{"compound": "SnPbSr6O2", "space_group": "P4/mmm, tetragonal", "system": "under uniaxial strain of +2% in the [100] direction", "method": "DFT (LDA)", "c [angstrom]": 10.05, "density [g/cm3]": 5.645, "mean nearest-neighbor separation [angstrom]": 2.732, "smallest first-neighbour distance of oxygen [angstrom]": 2.508, "first-shell O bond distance (max.) [angstrom]": 2.573, "avg. transverse strain εT [%]": -0.379}
{"compound": "TaTiC2", "space_group": "P4/mmm, tetragonal", "system": "under uniaxial strain of +1% in the [100] direction", "method": "DFT-PBEsol", "c [angstrom]": 4.366, "density [g/cm3]": 9.958, "mean nearest-neighbor separation [angstrom]": 2.183, "smallest first-neighbour distance of tantalum [angstrom]": 2.183, "first-shell Ta bond distance (max.) [angstrom]": 2.197, "avg. transverse strain εT [%]": -0.220}
{"compound": "GaAl", "space_group": "R-3m", "system": "-3% biaxial strain in the (0001) plane", "method": "DFT-PBEsol", "remark": "doubtful: the k-mesh, or the interpolation on it, may be too coarse", "c [angstrom]": 14.36, "density [g/cm3]": 4.773, "mean nearest-neighbor separation [angstrom]": 2.849, "smallest first-neighbour distance of aluminum [angstrom]": 2.849, "first-shell Al bond distance (max.) [angstrom]": 2.904, "lattice strain perpendicular to the (0001) planes [%]": 5.509}
{"compound": "Au2B3", "space_group": "P63/mmc, hexagonal", "method": "DFT-PBE", "remark": "doubtful", "c [angstrom]": 15.24}
{"compound": "NiCo3Si4", "space_group": "R3, rhombohedral", "system": "+2% (11-20) biaxial strain", "method": "DFT-PBEsol", "c [angstrom]": 7.802, "density [g/cm3]": 6.605, "mean nearest-neighbor separation [angstrom]": 2.309, "smallest first-neighbour distance of cobalt [angstrom]": 2.292, "first-shell Co bond distance (max.) [angstrom]": 2.782, "lattice strain perpendicular to the (11-20) planes [%]": -1.462}
{"compound": "GaIn3O6", "space_group": "R3, rhombohedral", "system": "-0.8% (10-10) biaxial strain", "method": "DFT-PBEsol", "c [angstrom]": 14.12, "density [g/cm3]": 7.154, "mean nearest-neighbor separation [angstrom]": 2.042, "smallest first-neighbour distance of indium [angstrom]": 2.100, "first-shell In bond distance (max.) [angstrom]": 2.284, "lattice strain perpendicular to the (10-10) planes [%]": 0.740}
{"compound": "MoWO5", "space_group": "Amm2, orthorhombic", "method": "DFT-PBEsol", "remark": "doubtful", "c [angstrom]": 12.99}
{"compound": "PtCo6Mn", "space_group": "P4/mmm, tetragonal", "system": "-0.75% (100) biaxial strain", "method": "DFT-PBEsol", "c [angstrom]": 7.005, "density [g/cm3]": 11.47, "mean nearest-neighbor separation [angstrom]": 2.442, "smallest first-neighbour distance of cobalt [angstrom]": 2.421, "first-shell Co bond distance (max.) [angstrom]": 2.554, "lattice strain perpendicular to the (100) planes [%]": 0.495}
{"compound": "Rb2Cs2Cl3Br", "space_group": "P4mm, tetragonal", "system": "+0.8% (100) biaxial strain", "method": "DFT-PBE", "c [angstrom]": 8.395, "density [g/cm3]": 3.567, "mean nearest-neighbor separation [angstrom]": 3.560, "smallest first-neighbour distance of chlorine [angstrom]": 3.518, "first-shell Cl bond distance (max.) [angstrom]": 4.365, "lattice strain perpendicular to the (100) planes [%]": -0.678}
{"compound": "α-Si3N4", "space_group": "P31c, trigonal", "system": "-1.6% (10-10) biaxial strain", "method": "DFT-PBE", "c [angstrom]": 5.569, "density [g/cm3]": 3.186, "mean nearest-neighbor separation [angstrom]": 1.727, "smallest first-neighbour distance of silicon [angstrom]": 1.716, "first-shell Si bond distance (max.) [angstrom]": 1.751, "lattice strain perpendicular to the (10-10) planes [%]": 1.045, "expt.": "unstrained Si3N4 (hexagonal, P31c): a = 7.748, c = 5.618 Å (298 K, hexagonal form with the longer c axis); unstrained Si3N4 (trigonal, P31c): density = 3.17 g/cm³"}
{"compound": "Al2AsP", "space_group": "P3m1, trigonal", "system": "-1.5% (10-10) biaxial strain", "method": "DFT-PBE", "c [angstrom]": 6.414, "density [g/cm3]": 3.058, "mean nearest-neighbor separation [angstrom]": 2.392, "smallest first-neighbour distance of arsenic [angstrom]": 2.434, "first-shell As bond distance (max.) [angstrom]": 2.459, "lattice strain perpendicular to the (10-10) planes [%]": 0.985}
{"compound": "Zn3SiTe", "space_group": "Pmmm", "method": "DFT (LDA)", "remark": "doubtful", "c [angstrom]": 5.637}